DFT results

We ran DFT-HSE06 on BaGeOsO6 (P312) and found that its volume is 14.4 Å³ per atom.
When LaScV2O8 (I-4m2) is calculated with TASK, the theoretical band gap is 3.64 eV.
When TiMoPd intermetallic (P4/nmm) is calculated with DFT-r2SCAN, the volume is 15.5 Å³ per atom.
We ran DFT-r2SCAN on FeCo4Pd6Cu (Pmm2) and found that its density is 10.29 g/cm³, its mean distance to the nearest neighbour is 2.633 Å, its lattice constant c is 10.93 Å and its mean distance from Pd to its 12 nearest neighbours is 2.665 Å.
When Mg substituting for Nb in CrB-type NbB (Cmcm) (1 in 14) is calculated with HISS+SOC, the density of states within about 0.4 eV of the Fermi level is 0.195 states/eV per atom.
When a neutral Mo vacancy in CsFeMo2O8 (P-3) (36-atom cell) is calculated with DFT-r2SCAN (remark: not the ground state), the mean outward shift of the defect site's first shell of neighbours is -0.468 Å and the largest shift of a host atom is 1.875 Å.
We ran DFT-HSE06 on the (110) facet of Hf5Pd3 intermetallic (P4/mmm) (6.9-Å-thick slab) and found that its density of states within about 0.2 eV of the Fermi level is 0.817 states/eV per atom.
We ran DFT (LDA) on MgYIn intermetallic (P-62m) and found that its density of states within about 0.4 eV of the Fermi level is 0.337 states/eV per atom.